Within DFT-r2SCAN, the (32-53) twin boundary in hcp Ru (remark: not checked against measurements) is found to have a work of separation of 4.93 J/m².
Within DFT-PBEsol, the Σ59 (7-13)[11-2] symmetric tilt grain boundary in CsCl-type NiAl (remark: not checked against measurements) is found to have a work of separation of 3.63 J/m².